DFT results

Ac3Al5SnO14 (P321)
functional: DFT (r2SCAN)
main component V$_{zz}$ of the EFG tensor at Ac: 22.3 ×10²¹ V/m²
electric field gradient asymmetry η at the actinium nucleus: 0.04
main component V$_{zz}$ of the EFG tensor at Sn: -3.60 ×10²¹ V/m²
electric field gradient asymmetry η at the tin nucleus: 0.00